Calculated properties

| formula | space group | method | real dielectric function ε_1(633 nm) | imaginary part of the dielectric constant at a wavelength of 633 nm |
|---|---|---|---|---|
| PdPt₈Cu₂ | C2/m | r2SCAN meta-GGA | -22 | 24 |
| Ca₂LaCu₂Ge₂ | R3̄m | r²SCAN+rVV10 | 0.48 | 10 |
| Ti₂FeGa₂ | I4₁/amd | r2SCAN meta-GGA | 2.5 | 30 |
| Rh₂FeGa | P4/mmm | r2SCAN meta-GGA | 6.5 | 32 |